Simulation summary

At the rVV10 level, a sheet of Zr3S5Te in P31m (1 layer) shows an electron affinity (EA) of 5.21 eV.
At the PBEsol level, the TlTaF₆(001) surface in Fm3̄m, cubic (9.4 Å thick film) shows an electron affinity (EA) of 2.98 eV.
At the HISS level, a sheet of InGeS3 in C2/m (2 layers) shows an electron affinity (EA) of 4.45 eV.
According to optPBE-vdW, the Ag₂CdSiS₂Se₂(110) surface in Fmm2, orthorhombic (8.5 Å thick film) has an electron affinity (EA) of 5.48 eV.
According to r2SCAN, the In₂Al₃As₅(010) surface in Cm, monoclinic (4.1 Å thick film) has an electron affinity (EA) of 3.55 eV.
According to PBEsol, a 2D slab of Hf₃TiSe₈ has an electron affinity (EA) of 5.26 eV.
At the r2SCAN+D3(BJ)-ATM+SOC level, a sheet of In4S3Se3 in Pm (2 layers) (remark: doubtful) shows an electron affinity (EA) of 4.42 eV.
At the PBEsol level, the Ag₂HgBr₄(101) surface in I4̄2m, tetragonal (16.1 Å thick film) shows an electron affinity (EA) of 5.09 eV.